First-principles data

When CdMg5SSe3Te2 (Pmm2, No. 25) is calculated with PBEsol (remark: doubtful: the cell and its end members may not have kept one structure), the energy relative to the composition-weighted average of Mg5CdS3Se3 and Mg5CdTe3Se3 in their Pmm2 forms is 14.07 meV/atom.